Computed values

zinc-blende GaAs, (Si_Ga–O_As) defect complex, charge -1, spin 1/2, about Cs symmetry, nucleus: As with 4 Ga at 2.44 to 2.68 Å, 2.68 Å from the atom with the most spin, mean of 2 alike; DD-PBE0 on HSE06 geometries (remark: this charge is never the stable one; the isotropic part lacks core polarization); isotropic part of the ⁷⁵As hyperfine interaction 272 MHz; ⁷⁵As anisotropic hyperfine constant b (A∥ = a + 2b) 11.1 MHz